Computed values

baddeleyite-type HfO2, Ir-on-Hf substitution (Ir_Hf), total spin moment of 0 μB in the -1 charge state and 1 μB in the -2 charge state / HISS (remark: a lower electronic state was found; one charge is never the lowest (negative U); one vibration describes it poorly; the host also self-traps holes; from an extrapolated curve; such barriers missed their lab check, and real ones can be far lower) / classical hole capture barrier at charge -2 from the configuration coordinate diagram: 2.41 eV / Marcus barrier height for hole trapping at the defect with charge -2: 0.79 eV
α-quartz SiO2, Br-on-O substitution (Br_O), total spin moment of 0 μB in the +1 charge state and 1 μB in the 0 charge state / r2SCAN meta-GGA (remark: one vibration describes it poorly; from an extrapolated curve; such barriers missed their lab check, and real ones can be far lower) / ΔE_b for electron capture, q = +1 (classical, from potential energy curves along the configuration coordinate): 0.40 eV / E_b (Marcus), electron capture, q = +1: 0.15 eV / Marcus barrier height for hole trapping at the defect with charge 0: 0.08 eV
4H-SiC (#186), interstitial Fe atom (Fe_i), total magnetic moment 2 μB for q = +2 and 3 μB for q = +1, metastable configuration at q = +2 / DD-r2SCAN (remark: a lower electronic state was found; such barriers missed their lab check, and real ones can be far lower) / classical hole capture barrier at charge +1 from the configuration coordinate diagram: 0.00 eV / Marcus barrier height for hole trapping at the defect with charge +1: 0.00 eV
wurtzite GaN (#186), interstitial W atom (W_i), total magnetic moment 0 μB for q = +4 and 1 μB for q = +3, metastable configuration at q = +3 / DD-r2SCAN (remark: the carrier changes its orbital on the way; from an extrapolated curve; such barriers missed their lab check, and real ones can be far lower) / ΔE_b for electron capture, q = +4 (classical, from potential energy curves along the configuration coordinate): 0.34 eV
β-Si3N4, interstitial Au atom (Au_i), total spin moment of 1 μB in the 0 charge state and 0 μB in the -1 charge state / HSE06 hybrid DFT (remark: such barriers missed their lab check, and real ones can be far lower) / ΔE_b for electron capture, q = 0 (classical, from potential energy curves along the configuration coordinate): 0.64 eV / E_b (Marcus), electron capture, q = 0: 0.62 eV / classical hole capture barrier at charge -1 from the configuration coordinate diagram: 2.49 eV / Marcus barrier height for hole trapping at the defect with charge -1: 2.00 eV
diamond cubic Si, substitutional Pt (Pt_Si), total spin moment of 0 μB in the +2 charge state and 1 μB in the +1 charge state / DD-r2SCAN (remark: from an extrapolated curve; such barriers missed their lab check, and real ones can be far lower) / ΔE_b for electron capture, q = +2 (classical, from potential energy curves along the configuration coordinate): 2.04 eV